First-principles data

Within DFT-r2SCAN, S substituting for Al at the Σ5 (210)[001] symmetric tilt grain boundary in L1_2-Al3Sc (most stable site, one solute atom per 1.12 nm²) is found to have a r_min(S–Al) measured from the solute of 2.26 Å, a r_min(S–Sc) measured from the solute of 2.70 Å and a sulfur solute atomic volume from Voronoi analysis of 17.0 Å³.
Within DFT-r2SCAN, S replacing Al at the Σ5 (310) symmetric tilt boundary about [001] in the θ phase CuAl2 (most stable site, one solute atom per 0.91 nm²) is found to have a r_min(S–Al) measured from the solute of 2.37 Å, a Bader charge of the sulfur solute of -1.78 e and a sulfur solute atomic volume from Voronoi analysis of 16.5 Å³.
S substituting for Al at the coincidence interface of Al3Sc(111) with N-terminated WC-type TaN(0001) (most stable site, one solute atom per 0.87 nm², matched at 1:4 surface cells, rotated by 0°, TaN strained by -1.6% and -1.6%) was studied in DFT-r2SCAN (remark: an idealized interface, with no sites tried inside the TaN), where its r_min(S–Al) measured from the solute equals 2.37 Å, its r_min(S–Sc) measured from the solute equals 2.45 Å, its r_min(S–N) measured from the solute equals 2.76 Å, its Bader charge of the sulfur solute equals -1.65 e and its sulfur solute atomic volume from Voronoi analysis equals 15.0 Å³.